Calculated properties

| Crystal | Space group | Theory | Remark | Energy of mixing from Ta2NbN3 and V2NbN3 in the P-62m structure [meV/atom] |
|---|---|---|---|---|
| TaVNbN3 | P3 | GGA-PBE | doubtful: it includes the strain energy of another functional's geometry | 12.62 |